First-principles data

Crystal; Case; Theory; Remark; Solute binding energy at the most stable site relative to an interstitial site in bulk Cu, negative if bound [eV]
fcc Cu Σ27(115)[1-10] symmetric tilt grain boundary with a solute O atom; 1 solute atom per 1.00 nm²; RPBE; the same calculation in r2SCAN missed its lab check; -0.67